First-principles data

## perovskite SrTiO3 with 2 substitutional Y_Sr and 1 V_Sr in 8 formula units, lowest arrangement found, stress-free, space group Pmm2
DFT-LDA results
remark: not checked against measurements
calculated band gap: 1.9 eV

## yttrium adatom on a single layer of InSe in vacuum, with no substrate
HSE results
remark: a charge is only barely stable; such values missed their lab check
transition level above valence band (+2/+1): 0.10 eV
transition level below conduction band (+2/+1): 2.17 eV
transition level relative to the vacuum level (+2/+1): -6.34 eV

## amorphous InGaZnO4 (cooled at 270 K/ps), Zn atom (bonded to 4 O; to 5 O without the defect; 1.88 Å from the defect) at an O vacancy (charge 0; the missing O was bonded to 2 In and 2 Zn; nearest metals Zn at 1.5 Å, Zn at 1.9 Å, In at 1.9 Å, In at 2.4 Å and Ga at 3.5 Å)
LAK on r²SCAN geometries results
remark: such values missed their lab check; a learned potential made the glass
quadrupole coupling C_Q of ⁶⁷Zn: 19.4 MHz

## HfZrO4 (Pc), Ga on Hf's site, net spin 0 μB at charge -1 and 1 μB at charge -2
r²SCAN results
remark: one charge is never the lowest (negative U); one charge would lose its carrier to a band; the host also self-traps holes; such values missed their lab check
emission width at 0 K (hole capture at charge -2): 0.49 eV

## gas-phase dissociation ZnEt(iBu) → Zn(iBu) + C2H5
r²SCAN-D4//ωB97X-D3(BJ) results
remark: not checked against measurements
bond dissociation energy at 0 K: 2.59 eV

## trinickel silicide (Ni3Si) (Pm-3m), V_Si–O complex, O next to 4 Ni, including the vacancy's formation, O taken from H2O with release of H2, removed Si referred to the pure element
r²SCAN+rVV10 on rescaled r²SCAN geometries results
remark: not checked against measurements
solution energy (without zero-point energy): 5.80 eV
solution energy (with zero-point energy from r2SCAN): 5.56 eV

## lanthanum- and fluorine-doped tetragonal ZrO2 (space group P42/nmc) with La on 12.5% of the cation sites and F on 6.25% of the anion sites, stress-free, one quasi-random Zr28La4O60F4 cell
DFT-LDA results
remark: not checked against measurements; the tetragonal cell is distorted, and is tetragonal only on average
mean optical permittivity: 5.33

## InPd2La (P6_3/mmc), r2SCAN structure
r²SCAN + Boltzmann transport with a constant mean free path results
remark: not checked against measurements
transverse orbital magnetoresistance Δρ/ρ (averaged over three axes, with field times mean free path at 100 T nm): 2.5 %
transverse orbital magnetoresistance Δρ/ρ (averaged over three axes, with field times mean free path at 1000 T nm): 43 %
longitudinal orbital magnetoresistance Δρ/ρ (averaged over three axes, with field times mean free path at 100 T nm): 1.5 %
longitudinal orbital magnetoresistance Δρ/ρ (averaged over three axes, with field times mean free path at 1000 T nm): 18 %

## c-indium oxide, iron interstitial
r²SCAN with HSE06 band edges results
remark: a lower state may be missing; an unsure finite-size correction
zero phonon line (hole capture at charge +2): 1.52 eV
relaxation energy (hole capture at charge +2): 0.88 eV
mean phonon energy (hole capture at charge +2): 46 meV
lower bound on the Huang Rhys factor (hole capture at charge +2): 19.0
classical barrier to nonradiative capture (hole capture at charge +2): 0.11 eV
emission width at 300 K (hole capture at charge +2): 0.56 eV

## 3-atom Cu cluster on bare Si0.5Ge0.5(100), with buckled dimers (p(2×2)), lowest form found, unreacted with the surface
rev-vdW-DF2 results
remark: the same calculation in r2SCAN+rVV10 missed its lab check; an atom lies within the surface
energy to detach one atom as an isolated adatom: 0.55 eV

## gas-phase dissociation GeF4(PH3)⁺ (in loosely held pieces) → GeF4 + PH3⁺
ωB97M-V//ωB97X-D3(BJ) results
remark: not checked against measurements
dissociation energy at 0 K: 0.28 eV

## freestanding ZrO2 membrane with (001) faces and 6 cation layers, derived from the tetragonal P42/nmc polymorph, indexed on a 3.6 × 3.6 × 5.2 Å cell, with 2 HF taken up on each face per 26 Å² cell
r²SCAN on r²SCAN+rVV10 geometries results
remark: not checked against measurements; it may have no barrier to the lower form; sensitive to the arrangement of H; only metastable
magnitude of the difference between its faces' vacuum levels: 0.01 eV

## the reaction CH2CH(CH)O* → CH2CH(C)O* + H* on Mo(111)
harmonic transition-state theory on rev-vdW-DF2 results
remark: this method missed its lab check on barriers
log10 of the forward rate constant in s⁻¹ (200 °C): 11.5
log10 of the forward rate constant in s⁻¹ (300 °C): 11.7
log10 of the forward rate constant in s⁻¹ (400 °C): 11.9
log10 of the backward rate constant in s⁻¹ (300 °C, per site at unit coverages): 4.4

## native oxide of tungsten, modeled as amorphous WO3 with 4.1 OH per nm², reaction O-H* + HfCl4 → O-HfCl3* + HCl at a full inhibitor layer of acetic acid (bound by AcOH + OH* → C2H3O2* + H2O; 3.4 per nm²), 1.46 nm² cell
rev-vdW-DF2//r²SCAN+rVV10 results
remark: not checked against measurements; from a constrained structure, not a true saddle; one patch of a glass that a learned potential made
transition-state energy (relative to the separated reactants): 0.51 eV
activation barrier (from the adsorbed state): 1.65 eV
shift of the transition-state energy by the inhibitor (inhibited less uninhibited surface, each at its best site): 1.11 eV

## O-vacancy defect near the interface of an amorphous HfO2 film on amorphous InGaZnO4, 4.0 Å into the amorphous InGaZnO4 from interface 1, at a site bonded to 3 Ga
HSE results
remark: one site in one model
net spin moment (charge state +2): 0.00 μB
shortest distance across the vacancy, Ga-Ga (charge state +2): 3.27 Å

## lanthanum-doped wurtzite Al0.67Sc0.33N (16.7% of cation sites), (0001) film at 0% biaxial strain, one quasi-random Al24Sc16La8N48 cell
r²SCAN+rVV10 results
remark: not checked against measurements
static permittivity perpendicular to c (at fixed strain): 13.52
static permittivity along c (at fixed strain): 16.73

## Kr/SiO2 (one atom on a pristine free-standing hexagonal bilayer), at the transition state for passing through
r²SCAN+rVV10 results
harmonic wavenumber of the guest with the sheet held still (highest mode): 195 cm-1
harmonic wavenumber of the guest with the sheet held still (2nd highest mode): 194 cm-1

## amorphous indium-gallium oxide (1:5 In:Ga), Ga atom (bonded to 4 O; 3.47 Å from the defect) at an O vacancy holding one H (charge +1; as H on metal; the missing O was bonded to 3 Ga; nearest metals Ga at 1.8 Å, Ga at 1.8 Å, Ga at 2.2 Å, Ga at 3.5 Å and Ga at 3.9 Å)
HSE06 on r²SCAN geometries results
remark: such values missed their lab check; a learned potential made the glass; the sign means little, as η is near 1
quadrupole coupling C_Q of ⁷¹Ga: -19.8 MHz

## the gas-phase dissociative electron attachment e⁻ + SiMe3F → SiMe2F + CH3⁻
PBE0-D3(BJ)//ωB97X-D3(BJ) results
remark: not checked against measurements
thermochemical threshold energy at 0 K: 3.97 eV

## Al(CH3CH(CH2)CH3)F2 adsorbate on IrAl(110) with mixed Al/Ir termination
detailed balance with unit sticking on RPBE//rev-vdW-DF2 results
remark: the same calculation in rev-vdW-DF2 missed its lab check on binding energies
log10 of the desorption rate constant in s⁻¹ (200 °C): 6.6
log10 of the desorption rate constant in s⁻¹ (300 °C): 8.6
log10 of the desorption rate constant in s⁻¹ (400 °C): 10.0

## a-SiO2 surface model carrying 1.4 free OH per square nanometre, one impact of a neutral 25 eV H atom, incident along the normal, aimed at a point 0.1 Å from the highest Si atom, on a line that passes 1.28 Å from O at the top and 1.96 Å from H 0.1 Å above the top, slab at 0 K
r²SCAN molecular dynamics results
remark: not checked against measurements; the pseudopotentials make the closest collision's repulsion too low; one trajectory, not a mean; a learned potential made the glass
kinetic energy of the reflected H: 22.03 eV
share of its energy that the reflected H keeps: 88.1 %
exit angle of the reflected H (from the normal): 19 degrees
scattering angle of the reflected H (from its incident direction): 161 degrees

## gas-phase reaction InMe2(NHEt) → InMe2(NH2) + C2H4
ωB97M-V//PBE0-D3(BJ) results
remark: not checked against measurements
activation enthalpy at 298 K (one step): 266.6 kJ/mol
Gibbs energy of activation at 298 K and 1 bar (one step): 267 kJ/mol
Gibbs energy of activation at 500 K and 1 bar (one step): 267 kJ/mol
Gibbs energy of activation at 700 K and 1 bar (one step): 268 kJ/mol

## BiNi2Y5 (I4/mcm), r2SCAN structure
GGA-PBEsol results
ballistic conductance per area (across the (001) plane): 0.276 ×10¹⁵ S/m²
ballistic conductance per area (across the (100) plane): 0.275 ×10¹⁵ S/m²
ballistic conductance per area (across the (110) plane): 0.260 ×10¹⁵ S/m²
ballistic conductance per area (across the (101) plane): 0.287 ×10¹⁵ S/m²
ballistic conductance per area (across the (111) plane): 0.274 ×10¹⁵ S/m²

## electron attachment to an isolated TaCl3(NH2) molecule with dissociation into neutral TaCl3 and the NH2⁻ anion
r²SCAN-D4//ωB97X-D3(BJ) results
remark: not checked against measurements; a ground state's spin is unsure
thermochemical threshold energy at 0 K: 3.45 eV

## clean In0.5Ga0.5As(110) with adsorbed NH3, coverage 0.69 per nm², intact
r²SCAN+rVV10 in VASP results
remark: this method missed its lab check; the alloy is an ordered stand-in
adsorption energy (negative if bound): -1.29 eV

## the gas-phase addition WOCl4 + H2 → WH(OH)Cl4
transition-state theory with Eckart tunneling on PW6B95-D3(BJ)//ωB97X-D3(BJ) results
remark: not checked against measurements; may be far slower at low pressure
log10 of the rate constant in cm³ molecule⁻¹ s⁻¹ (100 °C, high-pressure limit): -38.5
log10 of the rate constant in cm³ molecule⁻¹ s⁻¹ (200 °C, high-pressure limit): -33.2
log10 of the rate constant in cm³ molecule⁻¹ s⁻¹ (300 °C, high-pressure limit): -29.5
log10 of the rate constant in cm³ molecule⁻¹ s⁻¹ (400 °C, high-pressure limit): -26.9

## amorphous 1:2:1 indium-gallium-zinc oxide, In atom (bonded to 6 O; 3.81 Å from the defect) at an O vacancy holding one H (charge +1; as H on metal; the missing O was bonded to 1 In, 2 Ga and 1 Zn; nearest metals Ga at 1.8 Å, In at 2.0 Å, Ga at 2.5 Å, Zn at 2.6 Å and Ga at 3.7 Å)
LAK on r²SCAN geometries results
remark: such values missed their lab check, which had only other elements; a learned potential made the glass
quadrupole coupling C_Q of ¹¹⁵In: -110 MHz

## step from cyclo[CCH(O)CH2CH2CHCH]* and O* (initial state) to cyclo[CCH(O)CH2CHCHCH]* and OH* (final state) on the Ru(10-11) facet
RPBE//rev-vdW-DF2 results
remark: not checked against measurements
reaction energy (each species adsorbed separately): 0.28 eV

## Al7GaN8 (Cm), phosphorus dopant on a nitrogen site, an ordered alloy, on the 2a site with 3 Al + 1 Ga neighbours at a mean 1.91 Å, with the pure elements as reservoirs
HSE results
remark: an unsure finite-size correction; not checked against measurements
formation energy with Fermi level at valence band top (charge +6): 1.48 eV

## the gas-phase dissociative ionization e⁻ + GaH3(NMe3) → GaH3⁺ (as loosely held pieces) + NMe3 + 2 e⁻
PBE0-D3(BJ)//ωB97X-D3(BJ) results
remark: not checked against measurements
thermochemical threshold energy at 0 K: 11.14 eV

## C7H7N2⁺ in water, singlet, protonated at ring N ×2; ligand, in any protonation state: benzimidazole
B3LYP-D4/C-PCM with 12 explicit outer waters results
mean number of hydrogen bonds donated to the outer waters: 2
mean number of hydrogen bonds accepted from the outer waters: 0.0

## gas-phase reaction AlH2Ph → AlH2 + Ph
PBE0-D3(BJ) results
Al-C distance to the leaving ligand in the reactant: 1.939 Å
total Wiberg-Mayer bond order to the leaving ligand: 0.85
relaxed force constant of the bond that breaks: 249 N/m
Bader charge on the leaving ligand in the reactant: -0.76 e
electronic dissociation energy to unrelaxed fragments: 401 kJ/mol